First-principles data

As measured, unstrained B (beta-rhombohedral, R-3m) has an electronic permittivity of 8.4 (polycrystal, short-wavelength side of the 21 um absorption band). As measured, unstrained B (phase not stated) has a refractive index of 3.4. r²SCAN predicts that alpha-B [R-3m] (+1.5% uniaxial strain along [11-20]) has a softest optical mode frequency at q = 0 (negative if unstable) of 486.0 1/cm, a direction-averaged optical dielectric constant of 9.013 and a directionally averaged long-wavelength refractive index of 3.002.